DFT results

According to r2SCAN+rVV10, an N atom (bonded to 2 H and N) of intact adsorbed N2H4 on uncovered (100) face of Si0.5Ge0.5, reconstructed into asymmetric dimers with primitive (2×2) periodicity (at a coverage of 0.82/nm²) (remark: one random arrangement of the alloy) has a N–H bond length of 1.02 Å, a N–N bond length of 1.46 Å and a height above the topmost non-hydrogen atom of the adsorbate-free surface of 2.1 Å.
According to r2SCAN+rVV10, a surface N atom (bonded to H and Al, and to W of the adsorbate; 0.2 Å above the adsorbate-free surface's top heavy atom) beside intact adsorbed WF6 on AlN(10-10), with one NH2 on each top Al and one H on each top N (coverage 1.08 per nm²) (remark: at best metastable, as a reacted form is lower; a bond of the surface opens) has a N–H bond length of 1.02 Å, a N–Al bond length of 1.86 Å and a d(N–W_ads) of 1.95 Å.
According to r2SCAN+rVV10, an N atom (in a molecule with no bond to the surface; bonded to H, C and Si; donating an H bond to O) of intact adsorbed SiH2(NHtBu)2 on hydroxyl-terminated α-Al2O3(0001) at a bridging OH coverage of 15.3 nm⁻² (at a coverage of 0.73/nm²) has a N–H bond length of 1.02 Å, a N–C bond length of 1.47 Å, a N–Si bond length of 1.70 Å, a length of the hydrogen bond donated to oxygen, measured between H and the acceptor of 1.99 Å and a height above the topmost non-hydrogen atom of the adsorbate-free surface of 3.0 Å.
At the r2SCAN+rVV10 level, a surface N atom (bonded to H and 3 Ti, and to Hf of the adsorbate; donating an H bond to F; level with the adsorbate-free surface's top heavy atom; one of 3 alike) beside intact adsorbed HfF4 on (111) face of TiN with NH filling all positions of the missing next nitrogen layer (at a coverage of 1.08/nm²) (remark: an idealized termination) shows a N–H bond length of 1.03 Å, a shortest N-Ti bond distance of 2.05 Å, a d_max(N–Ti) of 2.12 Å, a d(N–Hf_ads) of 2.36 Å and a length of the hydrogen bond donated to fluorine, measured between H and the acceptor of 1.86 Å.
According to r2SCAN+rVV10, an N atom (in C12H33HfN4; bonded to H, 2 C and Hf) of reacted Hf(NEtMe)4 (turned into C12H33HfN4 (with H from the slab, on O)) on amorphous HfO2 with 6.7 OH per nm² (coverage 0.42 per nm²) (remark: one small patch, and a learned potential made the glass; other products may be lower) has a N–H bond length of 1.02 Å, a shortest N-C bond distance of 1.47 Å, a d_max(N–C) of 1.48 Å, a N–Hf bond length of 2.59 Å and a height above the topmost non-hydrogen atom of the adsorbate-free surface of 0.4 Å.